Pt2Ti5B8 (Immm, #71) by r2SCAN → magnetization M 0.00 μ_B/atom